According to DFT-r2SCAN, Mg6Rh5Ag in No. 65 has a CIE 1976 lightness of 82, a CIELAB a* (+ red, − green) of 0.00, a CIELAB b* of 6 and a CIELAB chroma of 6.

According to DFT-r2SCAN, Cr5Sb4 in I4/m has a Cr 3d PDOS at E_F (states/eV/Cr atom) of 0.53, a Sb 5s PDOS at E_F (states/eV/Sb atom) of 0.027 and a Sb 5p PDOS at E_F (states/eV/Sb atom) of 0.36.

According to DFT-r2SCAN, NbCrSi in No. 62 has a volume per atom of 14.7 A^3/atom.

At the DFT-r2SCAN level, FeNiAl2 in No. 123 shows a bare plasma frequency ω_pl of 2.39 eV, a Fermi velocity v_F (rms) of 2.60 ×10⁵ m/s, a ρλ of 24.9 ×10⁻¹⁶ Ω m², a plasma frequency along the direction where it is lowest of 2.38 eV, a largest principal plasma frequency of 2.39 eV and a ρλ product along the best axis of 24.5 ×10⁻¹⁶ Ω m².

At the DFT-r2SCAN level, PtGeS in No. 29 shows an electron effective mass m* of 0.27 m0.

According to r²SCAN+rVV10, La6BiAs2Se3 in No. 12 has a Se 4p PDOS at E_F (states/eV/Se atom) of 0.054.

According to r²SCAN+rVV10, KSmGeSe4 in P21 has a second-order elastic constant C11 of 65.8 GPa, a second-order elastic constant C12 of 15.0 GPa, a second-order elastic constant C13 of 12.0 GPa, a second-order elastic constant C22 of 61.9 GPa, a second-order elastic constant C23 of 10.4 GPa and a second-order elastic constant C33 of 37.1 GPa.

At the DFT-r2SCAN level, Sr2Ir4Ga3Sn in No. 115 shows a NN Ir–Ga separation of 2.51 Å, a NN Ir–Sn separation of 2.60 Å and a NN Sr–Ir separation of 3.27 Å.